Calculated properties

indium copper oxide (InCuO) (space group Cmme) by GGA-PBEsol (remark: doubtful: it includes the strain energy of another functional's geometry) => formation enthalpy -0.4 eV atom⁻¹
C2 N3 Nb4 V1 (space group P-6m2) by PET-OMat-S (machine-learned potential) => formation enthalpy -0.8 eV atom⁻¹
tungsten platinum telluride (WPtTe4) (space group Cm) by PET-MAD-S 1.6 (machine-learned potential) (remark: doubtful: it includes the strain energy of another functional's geometry) => formation enthalpy -0.1 eV atom⁻¹
CoAgCu (space group P3m1) by r²SCAN (remark: doubtful: it includes the strain energy of another functional's geometry) => formation enthalpy 0.3 eV atom⁻¹
thallium niobium carbide (TlNbC2) (space group P63mc) by GGA-PBE => formation enthalpy 0.8 eV atom⁻¹
cesium silver chromium fluoride (CsAgCrF6) (space group Imma) by PBE+U => formation enthalpy -2.6 eV atom⁻¹
Cd3Sn5O8 (space group P4mm) by r²SCAN+D3(BJ) => formation enthalpy -1.1 eV atom⁻¹
PbVCSn (space group Pmm2) by LAK (remark: doubtful: it includes the strain energy of another functional's geometry) => formation enthalpy 0.6 eV atom⁻¹